At the DFT-HSE06 level, TaI2Cl2 [#71] shows a calculated Eg (direct) of 2.01 eV and a calculated Eg (with SOC) of 1.93 eV.

At the DFT-HSE06 level, BiMg2O2(AsO4) [Cmcm] shows a calculated Eg (direct) of 4.86 eV, a calculated Eg (with SOC) of 4.48 eV, a density of 5.41 g/cm3 and an E_hull (compound itself excluded from the hull) of 7 meV atom⁻¹.

At the DFT-HSE06 level, Ba5SiO4Br6 [#15] shows a calculated Eg (direct) of 5.79 eV.

According to DFT-HSE06, Cu2SnBr6 [#148] has a calculated Eg (direct) of 1.39 eV.

At the HSEsol level, CdZn2Te3 [#9] shows a calculated Eg (direct) of 1.94 eV, a calculated Eg (with SOC) of 1.63 eV, a density of 5.81 g/cm3 and an E_hull (compound itself excluded from the hull) of 5 meV atom⁻¹.

At the DFT-HSE06 level, pyrite-type GeN2 [Pa-3] shows a calculated Eg (direct) of 4.46 eV.

At the DFT-HSE06 level, Ag2HgSnTe3S [#8] shows a calculated Eg (direct) of 0.41 eV.

At the DFT-HSE06 level, CuCdVO4 [#63] shows a calculated Eg (direct) of 2.40 eV and a calculated Eg (with SOC) of 2.30 eV.